First-principles data

## Nb3Rh2Ir (space group P4/mmm)
r2SCAN meta-GGA results
elastic modulus c11: 407 GPa
elastic modulus c12: 139 GPa
elastic modulus c13: 185 GPa
elastic modulus c33: 412 GPa
elastic modulus c44: 115 GPa
elastic modulus c66: 34.7 GPa